Simulation summary

Crystal; System; Method; Remark; log10(equilibrium coverage) of the molecularly adsorbed species at 250 °C, as a fraction of sites and with reactions neglected
amorphous SiO2 with a methylated surface, used as a model of SiOCH, having 2.8 Si-CH3 and 1.4 OH per square nanometer; HfCl4 adsorbed, 1.45 nm² cell, gas at 10 Pa; transition-state theory on ωB97M-V//r2SCAN+rVV10; "not checked against measurements; one patch of a glass that a learned potential made; the slab may have a lower form"; -3.1